Calculations on an In atom (neighbours O at 2.00, 2.05, 2.09 and 2.21 Å; nearest metal Zn at 2.96 Å; 2.36 Å from the defect) at an O vacancy (charge +2; the missing O was bonded to 3 In and 1 Zn; nearest metals In at 2.2 Å, Zn at 2.3 Å, In at 2.4 Å, In at 2.6 Å and Ga at 3.1 Å) in am-InGaZnO₄ with r2SCAN (remark: such values missed their lab check, which had only other elements; a learned potential made the glass) yield a quadrupole coupling constant C_Q of ¹¹⁵In of -395 MHz and a η (EFG) of 0.64. With r2SCAN, we obtain for an In atom (bonded to 4 O; 3.82 Å from the defect) at an O vacancy (charge 0; the missing O was bonded to 2 In and 1 Ga; nearest metals Ga at 1.5 Å, In at 1.8 Å, Zn at 3.2 Å, In at 3.3 Å and Zn at 3.4 Å) in amorphous oxide with a metal composition of In:Ga:Zn = 5:1:6 (remark: such values missed their lab check, which had only other elements; a learned potential made the glass; includes a lasting rearrangement of the glass) a quadrupole coupling constant C_Q of ¹¹⁵In of -214 MHz and a η (EFG) of 0.76. Calculations on an In atom (bonded to 6 O at 2.09 to 2.40 Å) in amorphous In-Zn-O with In:Zn = 1:3 (quenched, defect-free, sample ID 1) with HSE06 on r2SCAN geometries (remark: such values missed their lab check, which had only other elements; a learned potential made the glass) yield a quadrupole coupling constant C_Q of ¹¹⁵In of 298 MHz. With r2SCAN, we obtain for an In atom (bonded to 5 O; 3.48 Å from the defect) at an O vacancy (charge 0; the missing O was bonded to 1 In, 2 Ga and 1 Zn; nearest metals Ga at 1.6 Å, In at 1.6 Å, Zn at 1.9 Å, Ga at 3.2 Å and Ga at 3.2 Å) in amorphous oxide with a metal composition of In:Ga:Zn = 1:2:1 (remark: such values missed their lab check, which had only other elements; a learned potential made the glass; includes a lasting rearrangement of the glass; the sign means little, as η is near 1) a quadrupole coupling constant C_Q of ¹¹⁵In of 246 MHz and a η (EFG) of 0.94. Calculations on an In atom (with a share of the trapped electrons; neighbours O at 2.10, 2.17, 2.24 and 2.35 Å; nearest metal In at 2.91 Å; 3.29 Å from the defect) at interstitial H (charge -1; as a hydroxyl; nearest metals Zn at 2.4 Å, Ga at 2.9 Å, In at 2.9 Å, In at 2.9 Å and In at 3.0 Å) in amorphous oxide with a metal composition of In:Ga:Zn = 2:1:1 with LAK on r2SCAN geometries (remark: such values missed their lab check, which had only other elements; a learned potential made the glass; it may ionize in a larger cell; metals trap two of the electrons, and in HSE06 such forms are almost never as stable as charge +1) yield a quadrupole coupling constant C_Q of ¹¹⁵In of -130 MHz and a η (EFG) of 0.56. Calculations on an In atom (bonded to 6 O at 2.07 to 2.30 Å) in amorphous oxide with a metal composition of In:Ga:Zn = 5:1:3 (quenched, defect-free, sample ID 2) with HSE06 on r2SCAN geometries (remark: such values missed their lab check, which had only other elements; a learned potential made the glass) yield a quadrupole coupling constant C_Q of ¹¹⁵In of -218 MHz. With LAK on r2SCAN geometries, we obtain for an In atom (bonded to 4 O and 1 H; to 5 O without the defect; 1.98 Å from the defect) at interstitial H (charge -1; as H on metal; nearest metals In at 1.8 Å, In at 2.0 Å, Ga at 2.8 Å, In at 3.0 Å and In at 3.6 Å) in amorphous In-Ga-O with In:Ga = 1:2 (remark: such values missed their lab check, which had only other elements; a learned potential made the glass; usually not the lowest form at this charge; includes a lasting rearrangement of the glass) a quadrupole coupling constant C_Q of ¹¹⁵In of -177 MHz. Calculations on an In atom (bonded to 6 O; 2.63 Å from the defect) at interstitial H (charge +1; as a hydroxyl; nearest metals Ga at 2.4 Å, In at 2.5 Å, Ga at 2.5 Å, In at 2.5 Å and In at 2.6 Å) in amorphous In-Ga-O with In:Ga = 3:1 with LAK on r2SCAN geometries (remark: such values missed their lab check, which had only other elements; a learned potential made the glass; the structure isn't a minimum in HSE06) yield a quadrupole coupling constant C_Q of ¹¹⁵In of 267 MHz. Calculations on an In atom (bonded to 6 O at 2.05 to 2.49 Å) in amorphous In-Ga-Zn oxide (In:Ga:Zn = 10:1:1) (defect-free, quenched sample 4) with HSE06 on r2SCAN geometries (remark: such values missed their lab check, which had only other elements; a learned potential made the glass) yield a quadrupole coupling constant C_Q of ¹¹⁵In of -215 MHz. With r2SCAN with semicore states, we obtain for an In atom (bonded to 6 O at 2.12 to 2.38 Å) in amorphous In-Ga-Zn oxide (In:Ga:Zn = 3:1:2) (defect-free, quenched sample 2) (remark: such values missed their lab check, which had only other elements; a learned potential made the glass) a quadrupole coupling constant C_Q of ¹¹⁵In of 219 MHz. Calculations on an In atom (bonded to 5 O; to 6 O without the defect; 2.30 Å from the defect) at an O vacancy (charge +2; the missing O was bonded to 1 In and 2 Ga; nearest metals Ga at 2.2 Å, In at 2.3 Å, Ga at 2.4 Å, Ga at 3.4 Å and Zn at 3.5 Å) in amorphous oxide with a metal composition of In:Ga:Zn = 2:3:1 with r2SCAN (remark: such values missed their lab check, which had only other elements; a learned potential made the glass) yield a quadrupole coupling constant C_Q of ¹¹⁵In of 294 MHz and a η (EFG) of 0.44. With LAK on r2SCAN geometries, we obtain for an In atom (bonded to 5 O and 1 H; to 6 O without the defect; 2.22 Å from the defect) at an O vacancy holding one H (charge +1; as H on metal; the missing O was bonded to 3 In; nearest metals In at 2.0 Å, In at 2.1 Å, In at 2.2 Å, In at 3.2 Å and Ga at 3.6 Å) in amorphous oxide with a metal composition of In:Ga:Zn = 3:1:1 (remark: such values missed their lab check, which had only other elements; a learned potential made the glass) a quadrupole coupling constant C_Q of ¹¹⁵In of -340 MHz. With HSE06 on r2SCAN geometries, we obtain for an In atom (bonded to 6 O at 2.06 to 2.47 Å) in amorphous oxide with a metal composition of In:Ga:Zn = 4:1:1 (quenched, defect-free, sample ID 4) (remark: such values missed their lab check, which had only other elements; a learned potential made the glass) a quadrupole coupling constant C_Q of ¹¹⁵In of 217 MHz. With r2SCAN, we obtain for an In atom (bonded to 5 O at 1.99 to 2.23 Å) in amorphous In-Zn oxide (In:Zn = 5:1) (defect-free, quenched sample 2) (remark: such values missed their lab check, which had only other elements; a learned potential made the glass) a quadrupole coupling constant C_Q of ¹¹⁵In of -136 MHz and a η (EFG) of 0.22. Calculations on an In atom (bonded to 6 O; 3.53 Å from the defect) at interstitial H (charge -1; as a hydroxyl; nearest metals Ga at 2.4 Å, Zn at 2.5 Å, Ga at 2.8 Å, Ga at 2.9 Å and In at 3.0 Å) in amorphous oxide with a metal composition of In:Ga:Zn = 4:2:3 with HSE06 on r2SCAN geometries (remark: such values missed their lab check, which had only other elements; a learned potential made the glass; it may ionize in a larger cell; metals trap two of the electrons, and in HSE06 such forms are almost never as stable as charge +1; includes a lasting rearrangement of the glass) yield a quadrupole coupling constant C_Q of ¹¹⁵In of -336 MHz. With LAK on r2SCAN geometries, we obtain for an In atom (bonded to 4 O and 1 H; to 6 O without the defect; 2.02 Å from the defect) at an O vacancy holding one H (charge -1; as H on metal; the missing O was bonded to 3 In; nearest metals In at 2.0 Å, In at 2.0 Å, In at 2.2 Å, In at 3.3 Å and In at 3.8 Å) in amorphous In-Zn oxide (In:Zn = 2:1) (remark: such values missed their lab check, which had only other elements; a learned potential made the glass; the structure isn't a minimum in HSE06; it may ionize in a larger cell; metals trap two of the electrons, and in HSE06 such forms are almost never as stable as charge +1; includes a lasting rearrangement of the glass) a quadrupole coupling constant C_Q of ¹¹⁵In of -154 MHz. Calculations on an In atom (bonded to 6 O; to 7 O without the defect; 2.57 Å from the defect) at an O vacancy (charge +2; the missing O was bonded to 3 In and 1 Ga; nearest metals Ga at 2.1 Å, In at 2.2 Å, In at 2.6 Å, In at 2.6 Å and Ga at 3.3 Å) in amorphous In-Ga-O with In:Ga = 2:1 with HSE06 on r2SCAN geometries (remark: such values missed their lab check, which had only other elements; a learned potential made the glass) yield a quadrupole coupling constant C_Q of ¹¹⁵In of 281 MHz. With LAK on r2SCAN geometries, we obtain for an In atom (bonded to 6 O at 2.06 to 2.27 Å) in amorphous In-Zn-O with In:Zn = 1:5 (quenched, defect-free, sample ID 1) (remark: such values missed their lab check, which had only other elements; a learned potential made the glass) a quadrupole coupling constant C_Q of ¹¹⁵In of -187 MHz. With LAK on r2SCAN geometries, we obtain for an In atom (bonded to 5 O and 1 H; to 6 O without the defect; 2.06 Å from the defect) at interstitial H (charge -1; as H on metal; nearest metals In at 1.8 Å, In at 2.1 Å, Ga at 3.3 Å, Zn at 3.4 Å and In at 3.6 Å) in amorphous In-Ga-Zn oxide (In:Ga:Zn = 2:2:1) (remark: such values missed their lab check, which had only other elements; a learned potential made the glass; usually not the lowest form at this charge) a quadrupole coupling constant C_Q of ¹¹⁵In of -134 MHz. Calculations on an In atom (with a share of the trapped electrons; neighbours O at 2.17, 2.17 and 2.43 Å; nearest metal Zn at 2.70 Å; 1.08 Å from the defect) at an O vacancy (charge 0; the missing O was bonded to 1 In, 1 Ga and 1 Zn; nearest metals In at 1.1 Å, Zn at 1.8 Å, Ga at 2.9 Å, Zn at 3.1 Å and Zn at 3.3 Å) in amorphous oxide with a metal composition of In:Ga:Zn = 1:1:4 with HSE06 on r2SCAN geometries (remark: such values missed their lab check, which had only other elements; a learned potential made the glass) yield a quadrupole coupling constant C_Q of ¹¹⁵In of -385 MHz and a η (EFG) of 0.87. With r2SCAN, we obtain for an In atom (bonded to 5 O at 2.08 to 2.24 Å) (the higher in coupling of 2 such) in amorphous In2O3 (defect-free, quenched sample 3) (remark: such values missed their lab check, which had only other elements; a learned potential made the glass) a quadrupole coupling constant C_Q of ¹¹⁵In of 118 MHz and a η (EFG) of 0.17.